DFT results

Crystal & Symmetry & observed & Method & Result \\
\hline
BaYNaSe3 & Cmcm & - & EV93 & theoretical Eg (direct) 2.152 eV \\
beta-oxygen (O) & - & density = 1.495 g/cm³ (β, crystallographic) & rVV10 & D_calc 1.504 g/cm3; minimum distance from O to any other atom 1.229 Å \\
VMo3 & Fm-3m, no. 225 & - & optB86b-vdW & enthalpy of formation -0.10 eV/atom \\
B3AlP4 & Amm2, no. 38 & - & PET-OMat-S (machine-learned potential) & volume 14.0 Å³ per atom \\